compound; case; functional; remark; result
Pbcn Hf0.5Zr0.5O2 (111) slab in vacuum (2 cation layers); clean slab, Hf and Zr on alternating planes, indexed to a 4.9 × 5.7 × 5.2 Å bulk cell; r2SCAN+rVV10; "not checked against measurements; the film left that phase as it relaxed, and what it became depends on the search"; effective coordination number in cation layer 1 (counted from the surface, mean of both faces) 5.4
a free-standing (011) film of 8 cation layers cut from monoclinic (P21/c) HfO2; with 5 H2O taken up on each face per 37 Å² cell; r2SCAN+rVV10; not checked against measurements; "effective coordination number in cation layer 1 (counted from the surface, mean of both faces) 6.6; effective coordination number in cation layer 2 (counted from the surface, mean of both faces) 6.6; effective coordination number in cation layer 3 (counted from the surface, mean of both faces) 6.7; effective coordination number in cation layer 4 (counted from the surface, mean of both faces) 6.7"
a free-standing (011) film of 16 cation layers cut from polar orthorhombic (Pca21) ZrO2; polar axis c, bare, faces named by its polarization as cut; r2SCAN+rVV10; "not checked against measurements; the film left that phase as it relaxed, and what it became depends on the search"; "effective coordination number in cation layer 1 (counted from the polarization's positive face) 5.6; effective coordination number in cation layer 2 (counted from the polarization's positive face) 6.5; effective coordination number in cation layer 3 (counted from the polarization's positive face) 6.2; effective coordination number in cation layer 4 (counted from the polarization's positive face) 6.4; effective coordination number in cation layer 5 (counted from the polarization's positive face) 6.2; effective coordination number in cation layer 6 (counted from the polarization's positive face) 6.3"